Simulation summary

compound, symmetry, theory, result
SrZn₂WN₄, "I4̄2m, #121", r²SCAN, "root mean square atomic displacement (N, ∥ c, 298 K) 0.098 angstrom; rms thermal displacement of N atoms normal to the c axis at 298 K 0.080 angstrom"
Hg₂ZnS₃, "Cmc2₁, #36", r²SCAN, "Hg rms displacement from equilibrium along a, ⟨u_a²⟩^(1/2), at 298 K 0.165 angstrom; root-mean-square displacement of mercury atoms along b at 298 K 0.167 angstrom; root mean square atomic displacement (Hg, ∥ c, 298 K) 0.171 angstrom; Zn rms displacement from equilibrium along a, ⟨u_a²⟩^(1/2), at 298 K 0.121 angstrom; root-mean-square displacement of zinc atoms along b at 298 K 0.119 angstrom; root mean square atomic displacement (Zn, ∥ c, 298 K) 0.119 angstrom"
Eu(CH₃ON)₂(HCO₂)₃, "C2, #5", r²SCAN, "Eu rms displacement from equilibrium along a, ⟨u_a²⟩^(1/2), at 298 K 0.086 angstrom; root-mean-square displacement of europium atoms along b at 298 K 0.106 angstrom; root mean square atomic displacement (Eu, ∥ c, 298 K) 0.101 angstrom; C rms displacement from equilibrium along a, ⟨u_a²⟩^(1/2), at 298 K 0.160 angstrom; root-mean-square displacement of carbon atoms along b at 298 K 0.159 angstrom; root mean square atomic displacement (C, ∥ c, 298 K) 0.146 angstrom"
Mn₂CrSe₃S, "Cm, #8", r²SCAN, "Se rms displacement from equilibrium along a, ⟨u_a²⟩^(1/2), at 298 K 0.096 angstrom; root-mean-square displacement of selenium atoms along b at 298 K 0.090 angstrom; root mean square atomic displacement (Se, ∥ c, 298 K) 0.091 angstrom; S rms displacement from equilibrium along a, ⟨u_a²⟩^(1/2), at 298 K 0.099 angstrom; root-mean-square displacement of sulfur atoms along b at 298 K 0.102 angstrom; root mean square atomic displacement (S, ∥ c, 298 K) 0.092 angstrom"
In₅As₃Se₃, "Pmm2, #25", r2SCAN+rVV10, "In rms displacement from equilibrium along a, ⟨u_a²⟩^(1/2), at 298 K 0.125 angstrom; root-mean-square displacement of indium atoms along b at 298 K 0.120 angstrom; root mean square atomic displacement (In, ∥ c, 298 K) 0.130 angstrom; As rms displacement from equilibrium along a, ⟨u_a²⟩^(1/2), at 298 K 0.114 angstrom; root-mean-square displacement of arsenic atoms along b at 298 K 0.113 angstrom; root mean square atomic displacement (As, ∥ c, 298 K) 0.119 angstrom"
PbBi₆Te₁₀, "R3̄m, #166", r2SCAN+rVV10, "root mean square atomic displacement (Pb, ∥ c, 298 K) 0.128 angstrom; rms thermal displacement of Pb atoms normal to the c axis at 298 K 0.114 angstrom; root mean square atomic displacement (Bi, ∥ c, 298 K) 0.132 angstrom; rms thermal displacement of Bi atoms normal to the c axis at 298 K 0.109 angstrom; root mean square atomic displacement (Te, ∥ c, 298 K) 0.113 angstrom; rms thermal displacement of Te atoms normal to the c axis at 298 K 0.103 angstrom"
NiGa₂Se₄, "P3̄m1, #164", r2SCAN+rVV10, "root mean square atomic displacement (Ni, ∥ c, 298 K) 0.108 angstrom; rms thermal displacement of Ni atoms normal to the c axis at 298 K 0.094 angstrom; root mean square atomic displacement (Ga, ∥ c, 298 K) 0.099 angstrom; rms thermal displacement of Ga atoms normal to the c axis at 298 K 0.100 angstrom; root mean square atomic displacement (Se, ∥ c, 298 K) 0.098 angstrom; rms thermal displacement of Se atoms normal to the c axis at 298 K 0.093 angstrom"
gold(II) sulfate (AuSO₄), "P1̄, #2", r2SCAN+rVV10, "O rms displacement from equilibrium along a, ⟨u_a²⟩^(1/2), at 298 K 0.137 angstrom; root-mean-square displacement of oxygen atoms along b at 298 K 0.147 angstrom; root mean square atomic displacement (O, ∥ c, 298 K) 0.148 angstrom"
K2MgSnTe4, I-42m, r2SCAN+rVV10, "root mean square atomic displacement (K, ∥ c, 298 K) 0.148 angstrom; rms thermal displacement of K atoms normal to the c axis at 298 K 0.163 angstrom; root mean square atomic displacement (Mg, ∥ c, 298 K) 0.117 angstrom; rms thermal displacement of Mg atoms normal to the c axis at 298 K 0.152 angstrom; root mean square atomic displacement (Sn, ∥ c, 298 K) 0.106 angstrom; rms thermal displacement of Sn atoms normal to the c axis at 298 K 0.125 angstrom"
In₂CrVO₆, "R3, #146", r2SCAN+U, "root mean square atomic displacement (In, ∥ c, 298 K) 0.070 angstrom; rms thermal displacement of In atoms normal to the c axis at 298 K 0.062 angstrom; root mean square atomic displacement (Cr, ∥ c, 298 K) 0.060 angstrom; rms thermal displacement of Cr atoms normal to the c axis at 298 K 0.057 angstrom; root mean square atomic displacement (V, ∥ c, 298 K) 0.063 angstrom; rms thermal displacement of V atoms normal to the c axis at 298 K 0.059 angstrom"
SrSi₇P₁₀, "P1, #1", r²SCAN, "P rms displacement from equilibrium along a, ⟨u_a²⟩^(1/2), at 298 K 0.090 angstrom; root-mean-square displacement of phosphorus atoms along b at 298 K 0.086 angstrom; root mean square atomic displacement (P, ∥ c, 298 K) 0.086 angstrom"
KH₃PO₃F, "P2₁/c, #14", r²SCAN, "F rms displacement from equilibrium along a, ⟨u_a²⟩^(1/2), at 298 K 0.192 angstrom; root-mean-square displacement of fluorine atoms along b at 298 K 0.233 angstrom; root mean square atomic displacement (F, ∥ c, 298 K) 0.213 angstrom"
SrAs₂S₄, "P1, #1", r2SCAN+rVV10, "Sr rms displacement from equilibrium along a, ⟨u_a²⟩^(1/2), at 298 K 0.120 angstrom; root-mean-square displacement of strontium atoms along b at 298 K 0.134 angstrom; root mean square atomic displacement (Sr, ∥ c, 298 K) 0.131 angstrom; As rms displacement from equilibrium along a, ⟨u_a²⟩^(1/2), at 298 K 0.118 angstrom; root-mean-square displacement of arsenic atoms along b at 298 K 0.119 angstrom; root mean square atomic displacement (As, ∥ c, 298 K) 0.150 angstrom"
Pb₂HgO₂Cl₂, "C2/m, #12", r2SCAN+rVV10, "Pb rms displacement from equilibrium along a, ⟨u_a²⟩^(1/2), at 298 K 0.139 angstrom; root-mean-square displacement of lead atoms along b at 298 K 0.118 angstrom; root mean square atomic displacement (Pb, ∥ c, 298 K) 0.117 angstrom; Hg rms displacement from equilibrium along a, ⟨u_a²⟩^(1/2), at 298 K 0.102 angstrom; root-mean-square displacement of mercury atoms along b at 298 K 0.117 angstrom; root mean square atomic displacement (Hg, ∥ c, 298 K) 0.127 angstrom"
Sr₂FeScO₅, "Cmc2₁, #36", r2SCAN+U, "Sr rms displacement from equilibrium along a, ⟨u_a²⟩^(1/2), at 298 K 0.070 angstrom; root-mean-square displacement of strontium atoms along b at 298 K 0.073 angstrom; root mean square atomic displacement (Sr, ∥ c, 298 K) 0.090 angstrom; Fe rms displacement from equilibrium along a, ⟨u_a²⟩^(1/2), at 298 K 0.061 angstrom; root-mean-square displacement of iron atoms along b at 298 K 0.072 angstrom; root mean square atomic displacement (Fe, ∥ c, 298 K) 0.076 angstrom"
GeS, P63mc, r2SCAN+rVV10, "root mean square atomic displacement (Ge, ∥ c, 298 K) 0.166 angstrom; rms thermal displacement of Ge atoms normal to the c axis at 298 K 0.129 angstrom; root mean square atomic displacement (S, ∥ c, 298 K) 0.197 angstrom; rms thermal displacement of S atoms normal to the c axis at 298 K 0.108 angstrom"